Calculated properties

Formula  Space group  System  Functional  Inertial (conductivity) effective mass at 300 K with 10²⁰ electrons/cm³ [m_e]  Maximum n-type power factor at 300 K (τ = 10 fs) [μW/(cm K²)]  Doping-optimised n-type power factor along the most favourable axis at 300 K for a 10 fs scattering time [μW/(cm K²)]  Hole m*_cond at p = 10²⁰ cm⁻³ and 300 K [m_e]  p-type PF_max (300 K, τ = 10 fs) [μW/(cm K²)]  Maximum p-type power factor along the best axis at 300 K (τ = 10 fs) [μW/(cm K²)]
BiAg3Se3  R3c  temperature: 300, doping: 20  r²SCAN with spin-orbit coupling  0.64  9.4  11.5  0.43  2.6  3.1
BiLiTe2  R-3m  temperature: 300, doping: 20  r²SCAN with spin-orbit coupling  0.38  3.7  5.7  0.79  32.2  33.8
BaZrTe3  Pnma  temperature: 300, doping: 20  r²SCAN with spin-orbit coupling  0.59  8.5  22.9  0.69  6.8  10.0
stannite-type ZnCu2SiTe4  -  temperature: 300, doping: 20  r²SCAN with spin-orbit coupling  0.28  4.3  4.8  0.48  5.2  5.4
SnInCuSe4  I-4  temperature: 300, doping: 20  r²SCAN with spin-orbit coupling  0.30  1.4  1.5  1.21  17.6  17.7
In2TeSe4  I4/m  temperature: 300, doping: 20  r²SCAN with spin-orbit coupling  0.29  7.8  8.0  1.65  37.6  45.6
cation-ordered wurtzite WZn3N4  -  temperature: 300, doping: 20  r²SCAN with spin-orbit coupling  1.71  17.2  27.0  1.65  5.6  14.2
CaSrGe  Pnma  temperature: 300, doping: 20  r²SCAN with spin-orbit coupling  0.36  3.2  6.7  0.83  11.8  19.5
SnZrTe4  Cmc2_1  temperature: 300, doping: 20  r²SCAN with spin-orbit coupling  0.58  7.7  13.9  0.54  2.7  4.6